Simulation summary

Task: estimate the ωB97M-V//ωB97X-D3(BJ) result for gaseous Ir(MeCp)(CO) (name: carbonyl(methylcyclopentadienyl)iridium) (remark: a ground state's spin is unsure).
Answer: C 2p contribution to the orbital from which the electron is removed in vertical ionisation 34 %, Ir 5d contribution to the orbital from which the electron is removed in vertical ionisation 32 %, Ir 6s contribution to the orbital from which the electron is removed in vertical ionisation 26 %, hole-orbital weight outside the occupied free-atom shells (vertical ionization) 4 % and root-mean-square (RMS) radius of the orbital from which the electron is removed in vertical ionization 1.9 Å

Q: What does ωB97M-V//ωB97X-D3(BJ) give for gaseous RhCp(CO)2 (name: dicarbonyl(cyclopentadienyl)rhodium)?
A: The C 2p contribution to the orbital from which the electron is removed in vertical ionisation is 60 %, the Rh 4d contribution to the orbital from which the electron is removed in vertical ionisation is 29 %, the O 2p contribution to the orbital from which the electron is removed in vertical ionisation is 9 % and the root-mean-square (RMS) radius of the orbital from which the electron is removed in vertical ionization is 2.1 Å.

Q: What does ωB97M-V//ωB97X-D3(BJ) give for gaseous ZnEt(nBu) (name: butyl(ethyl)zinc)?
A: The C 2p contribution to the orbital from which the electron is removed in vertical ionisation is 80 %, the H 1s contribution to the orbital from which the electron is removed in vertical ionisation is 11 %, the C 2s contribution to the orbital from which the electron is removed in vertical ionisation is 5 %, the hole-orbital weight outside the occupied free-atom shells (vertical ionization) is 4 % and the root-mean-square (RMS) radius of the orbital from which the electron is removed in vertical ionization is 2.3 Å.

Task: estimate the ωB97M-V//ωB97X-D3(BJ) result for gaseous Rh(MeCp)2 (name: bis(methylcyclopentadienyl)rhodium).
Answer: C 2p contribution to the orbital from which the electron is removed in vertical ionisation 53 %, Rh 4d contribution to the orbital from which the electron is removed in vertical ionisation 46 % and root-mean-square (RMS) radius of the orbital from which the electron is removed in vertical ionization 2.0 Å

Q: What does ωB97M-V//ωB97X-D3(BJ) give for gaseous InMeF(dmp) (name: (3-dimethylaminopropyl)fluoro(methyl)indium)?
A: The C 2p contribution to the orbital from which the electron is removed in vertical ionisation is 68 %, the H 1s contribution to the orbital from which the electron is removed in vertical ionisation is 8 %, the In 5p contribution to the orbital from which the electron is removed in vertical ionisation is 8 %, the F 2p contribution to the orbital from which the electron is removed in vertical ionisation is 4 % and the root-mean-square (RMS) radius of the orbital from which the electron is removed in vertical ionization is 2.1 Å.

Task: estimate the ωB97M-V//ωB97X-D3(BJ) result for gaseous Sn(nBu)Cl3 (name: butyltrichlorotin).
Answer: C 2p contribution to the orbital from which the electron is removed in vertical ionisation 40 %, Cl 3p contribution to the orbital from which the electron is removed in vertical ionisation 38 %, H 1s contribution to the orbital from which the electron is removed in vertical ionisation 10 %, Sn 5p contribution to the orbital from which the electron is removed in vertical ionisation 5 % and root-mean-square (RMS) radius of the orbital from which the electron is removed in vertical ionization 2.4 Å

Q: What does ωB97M-V//ωB97X-D3(BJ) give for gaseous RhCp(C2H4)2 (name: (cyclopentadienyl)bis(ethylene)rhodium)?
A: The C 2p contribution to the orbital from which the electron is removed in vertical ionisation is 73 %, the Rh 4d contribution to the orbital from which the electron is removed in vertical ionisation is 23 % and the root-mean-square (RMS) radius of the orbital from which the electron is removed in vertical ionization is 2.1 Å.

Q: What does ωB97M-V//ωB97X-D3(BJ) give for gaseous In(acac)3 (name: tris(acetylacetonato)indium)?
A: The C 2p contribution to the orbital from which the electron is removed in vertical ionisation is 61 %, the O 2p contribution to the orbital from which the electron is removed in vertical ionisation is 34 % and the root-mean-square (RMS) radius of the orbital from which the electron is removed in vertical ionization is 1.7 Å.

Q: What does ωB97M-V//ωB97X-D3(BJ) give for gaseous TaF4(OtBu) (name: (tert-butoxo)tetrafluorotantalum)?
A: The C 2p contribution to the orbital from which the electron is removed in vertical ionisation is 43 %, the O 2p contribution to the orbital from which the electron is removed in vertical ionisation is 37 %, the H 1s contribution to the orbital from which the electron is removed in vertical ionisation is 8 %, the F 2p contribution to the orbital from which the electron is removed in vertical ionisation is 6 % and the root-mean-square (RMS) radius of the orbital from which the electron is removed in vertical ionization is 1.8 Å.

Q: What does ωB97M-V//ωB97X-D3(BJ) give for gaseous CMe4 (name: neopentane)?
A: The C 2p contribution to the orbital from which the electron is removed in vertical ionisation is 75 %, the H 1s contribution to the orbital from which the electron is removed in vertical ionisation is 22 % and the root-mean-square (RMS) radius of the orbital from which the electron is removed in vertical ionization is 1.8 Å.

Task: estimate the ωB97M-V//ωB97X-D3(BJ) result for gaseous Hf(vinyl)4 (name: tetravinylhafnium).
Answer: C 2p contribution to the orbital from which the electron is removed in vertical ionisation 65 %, Hf 5d contribution to the orbital from which the electron is removed in vertical ionisation 16 %, H 1s contribution to the orbital from which the electron is removed in vertical ionisation 10 %, C 2s contribution to the orbital from which the electron is removed in vertical ionisation 5 % and root-mean-square (RMS) radius of the orbital from which the electron is removed in vertical ionization 2.4 Å

Q: What does ωB97M-V//ωB97X-D3(BJ) give for gaseous ScMe3 (name: trimethylscandium)?
A: The C 2p contribution to the orbital from which the electron is removed in vertical ionisation is 76 %, the Sc 3d contribution to the orbital from which the electron is removed in vertical ionisation is 11 %, the C 2s contribution to the orbital from which the electron is removed in vertical ionisation is 5 % and the root-mean-square (RMS) radius of the orbital from which the electron is removed in vertical ionization is 2.0 Å.

Q: What does ωB97M-V//ωB97X-D3(BJ) give for gaseous Ir(MeCp)(cod) (name: (1,5-cyclooctadiene)(methylcyclopentadienyl)iridium)?
A: The C 2p contribution to the orbital from which the electron is removed in vertical ionisation is 71 %, the Ir 5d contribution to the orbital from which the electron is removed in vertical ionisation is 20 %, the H 1s contribution to the orbital from which the electron is removed in vertical ionisation is 5 % and the root-mean-square (RMS) radius of the orbital from which the electron is removed in vertical ionization is 2.3 Å.

Q: What does ωB97M-V//ωB97X-D3(BJ) give for gaseous NiCp2 (name: bis(cyclopentadienyl)nickel)?
A: The C 2p contribution to the orbital from which the electron is removed in vertical ionisation is 73 %, the Ni 3d contribution to the orbital from which the electron is removed in vertical ionisation is 26 % and the root-mean-square (RMS) radius of the orbital from which the electron is removed in vertical ionization is 2.1 Å.

Q: What does ωB97M-V//ωB97X-D3(BJ) give for gaseous Rh(EtCp) (name: (ethylcyclopentadienyl)rhodium)?
A: The C 2p contribution to the orbital from which the electron is removed in vertical ionisation is 51 %, the Rh 4d contribution to the orbital from which the electron is removed in vertical ionisation is 44 % and the root-mean-square (RMS) radius of the orbital from which the electron is removed in vertical ionization is 1.9 Å.

Q: What does ωB97M-V//ωB97X-D3(BJ) give for gaseous GeCp2 (name: bis(cyclopentadienyl)germanium)?
A: The C 2p contribution to the orbital from which the electron is removed in vertical ionisation is 98 % and the root-mean-square (RMS) radius of the orbital from which the electron is removed in vertical ionization is 2.7 Å.

Task: estimate the ωB97M-V//ωB97X-D3(BJ) result for gaseous n-C5H12 (name: pentane).
Answer: C 2p contribution to the orbital from which the electron is removed in vertical ionisation 84 %, H 1s contribution to the orbital from which the electron is removed in vertical ionisation 14 % and root-mean-square (RMS) radius of the orbital from which the electron is removed in vertical ionization 2.1 Å

Task: estimate the ωB97M-V//ωB97X-D3(BJ) result for gaseous HfCp2H2 (name: bis(cyclopentadienyl)dihydridohafnium).
Answer: C 2p contribution to the orbital from which the electron is removed in vertical ionisation 44 %, Hf 5d contribution to the orbital from which the electron is removed in vertical ionisation 31 %, H 1s contribution to the orbital from which the electron is removed in vertical ionisation 23 % and root-mean-square (RMS) radius of the orbital from which the electron is removed in vertical ionization 2.2 Å

Q: What does ωB97M-V//ωB97X-D3(BJ) give for gaseous Si(CH2SiMe3)(OMe)3 (name: trimethoxy(trimethylsilylmethyl)silane)?
A: The C 2p contribution to the orbital from which the electron is removed in vertical ionisation is 54 %, the O 2p contribution to the orbital from which the electron is removed in vertical ionisation is 27 %, the Si 3p contribution to the orbital from which the electron is removed in vertical ionisation is 8 %, the H 1s contribution to the orbital from which the electron is removed in vertical ionisation is 6 % and the root-mean-square (RMS) radius of the orbital from which the electron is removed in vertical ionization is 2.4 Å.

Task: estimate the ωB97M-V//ωB97X-D3(BJ) result for gaseous SiMe3(NCO) (name: (isocyanato)trimethylsilane).
Answer: C 2p contribution to the orbital from which the electron is removed in vertical ionisation 35 %, N 2p contribution to the orbital from which the electron is removed in vertical ionisation 34 %, O 2p contribution to the orbital from which the electron is removed in vertical ionisation 20 %, Si 3p contribution to the orbital from which the electron is removed in vertical ionisation 4 % and root-mean-square (RMS) radius of the orbital from which the electron is removed in vertical ionization 2.2 Å

Task: estimate the ωB97M-V//ωB97X-D3(BJ) result for gaseous AuMe(N2) (name: (dinitrogen)(methyl)gold).
Answer: C 2p contribution to the orbital from which the electron is removed in vertical ionisation 39 %, Au 6s contribution to the orbital from which the electron is removed in vertical ionisation 39 %, Au 5d contribution to the orbital from which the electron is removed in vertical ionisation 17 % and root-mean-square (RMS) radius of the orbital from which the electron is removed in vertical ionization 1.6 Å

Q: What does ωB97M-V//ωB97X-D3(BJ) give for gaseous Rh(EtCp)2 (name: bis(ethylcyclopentadienyl)rhodium)?
A: The C 2p contribution to the orbital from which the electron is removed in vertical ionisation is 52 %, the Rh 4d contribution to the orbital from which the electron is removed in vertical ionisation is 47 % and the root-mean-square (RMS) radius of the orbital from which the electron is removed in vertical ionization is 2.0 Å.

Task: estimate the ωB97M-V//ωB97X-D3(BJ) result for gaseous AlH2(OSiMe3) (name: dihydrido(trimethylsiloxo)aluminium).
Answer: C 2p contribution to the orbital from which the electron is removed in vertical ionisation 43 %, O 2p contribution to the orbital from which the electron is removed in vertical ionisation 27 %, H 1s contribution to the orbital from which the electron is removed in vertical ionisation 18 %, Si 3p contribution to the orbital from which the electron is removed in vertical ionisation 5 % and root-mean-square (RMS) radius of the orbital from which the electron is removed in vertical ionization 2.2 Å

Q: What does ωB97M-V//ωB97X-D3(BJ) give for gaseous CBrI2 (name: bromodiiodomethyl radical)?
A: The C 2p contribution to the orbital from which the electron is removed in vertical ionisation is 49 %, the I 5p contribution to the orbital from which the electron is removed in vertical ionisation is 32 %, the Br 4p contribution to the orbital from which the electron is removed in vertical ionisation is 14 % and the root-mean-square (RMS) radius of the orbital from which the electron is removed in vertical ionization is 2.0 Å.